{"compound": "ScCoNiGe2 (100)", "space_group": "I-4m2", "system": "5.7-Å-thick slab", "method": "r²SCAN", "remark": "doubtful: it includes the strain energy of another functional's geometry", "surface energy [J/m2]": 1.93}
{"compound": "SrPd2Al", "space_group": "Pmmn", "method": "r2SCAN+rVV10", "density of states within about 0.2 eV of the Fermi level [states/eV per atom]": 0.315}
{"compound": "Y3CBi", "space_group": "P4/mbm", "system": "(100) surface, 10.3 Å film", "method": "GGA-PBEsol", "calculated band gap [eV]": 0.00}
{"compound": "MnNi14As", "space_group": "P4/mmm", "system": "neutral interstitial oxygen, simulation box of 32 atoms", "method": "r²SCAN", "largest shift of a host atom [Å]": 0.141}
{"compound": "Hf3Zr2C2N3", "space_group": "Cm", "system": "chlorine substitutional on carbon (next to 3 Hf and 3 Zr), substituted fraction x = 1/6", "method": "GGA-PBEsol", "density of states within about 0.4 eV of the Fermi level [states/eV per atom]": 0.266}
{"compound": "EuCdPb (11-20)", "space_group": "P63mc", "system": "10.0-Å-thick slab", "method": "HSE", "net magnetic moment [μB/atom]": 2.34}
{"compound": "TiNb2Ru3", "space_group": "P-3m1", "method": "PET-OMAD-S (machine-learned potential)", "remark": "without LO-TO splitting", "highest zone-center phonon frequency [cm-1]": 231}
{"compound": "Ba2Se3 (010)", "space_group": "P-1", "system": "4.9-Å-thick slab", "method": "r²SCAN", "calculated smallest direct gap [eV]": 2.495}
{"compound": "Pb3SeTe2 (010)", "space_group": "Pmmn", "system": "9.5-Å-thick slab", "method": "rSCAN", "ionization energy [eV]": 4.72}
{"compound": "HfMnO4 (010)", "space_group": "P2/c", "system": "15.4-Å-thick slab", "method": "HISS", "remark": "not the ground state", "calculated band gap [eV]": 3.33}
{"compound": "B3N2P (100)", "space_group": "I-4m2", "system": "8.3-Å-thick slab", "method": "HISS", "calculated smallest direct gap [eV]": 2.670}
{"compound": "GaAl3N2P2 (010)", "space_group": "Cm", "system": "6.9-Å-thick slab", "method": "MS-PBEl", "electron affinity [eV]": 3.35}
{"compound": "Sn2Si5C6Ge", "space_group": "Cm", "system": "gallium substitutional on silicon (site 2 of 5), 10% Ga-doped", "method": "HSE", "density of states within about 0.4 eV of the Fermi level [states/eV per atom]": 0.033}
{"compound": "Ag2Cu3", "space_group": "R-3m", "method": "r2SCAN+D4", "density of states within about 0.2 eV of the Fermi level [states/eV per atom]": 0.275}
{"compound": "tetragonal GdNbO4", "method": "r2SCAN+SOC", "largest spin moment on one atom [μB]": 6.698, "largest orbital moment on one atom, in size [μB]": 0.007}
{"compound": "cubic Yb4As3", "method": "SCAN", "density of states within about 0.4 eV of the Fermi level [states/eV per atom]": 0.609}